Computed values

When a C atom (bonded to H and 2 C; one of 3 alike) of intact adsorbed pyridine on amorphous HfO₂ surface at a coverage of 6.7 F atoms per nm² (coverage 0.84 per nm²) is calculated with r²SCAN ΔSCF on r²SCAN+rVV10 geometries (remark: its lab check passed, but had no case like this; one small patch, and a learned potential made the glass; the surface is metastable, as it has a lower form), the core-level C 1s binding energy (from the vacuum level of the adsorbate-free surface, calibrated to one measured line) is 290.90 eV. We ran r²SCAN ΔSCF on r²SCAN+rVV10 geometries on a C atom (in C12H13Ru; bonded to H, 2 C and Ru; C-C 1.44 to 1.52 Å, C-Ru 2.19 Å) of reacted (benzene)(1,3-cyclohexadiene)ruthenium (split into C12H13Ru (on Ru) and H (on Ru)) on pristine Ru(0001) (coverage 0.99 per nm²) (remark: its lab check passed, but had no case like this; other products may be lower) and found that its core-level C 1s binding energy (from the Fermi level, calibrated to one measured line) is 283.76 eV. We ran RPBE ΔSCF on r²SCAN+rVV10 geometries on a C atom (in CH3Zn; bonded to 3 H and Zn) of reacted ZnMe2 (split into CH3Zn (on Ir) and CH3 (on Ir)) on pristine Ir(111) (coverage 0.98 per nm²) (remark: its lab check passed, but had no case like this; other products may be lower; a charge-transfer final state, so the main line may lie higher) and found that its core-level C 1s binding energy (from the Fermi level, calibrated to one measured line) is 282.75 eV. When a C atom (bonded to H and 2 C; one of 2 alike) of intact adsorbed MgCp2 on pristine Mo(110) (coverage 0.89 per nm²) is calculated with RPBE ΔSCF on r²SCAN+rVV10 geometries (remark: its lab check passed, but had no case like this; partly dissociated, with a bond stretched by over 18%), the core-level C 1s binding energy (from the Fermi level, calibrated to one measured line) is 284.26 eV.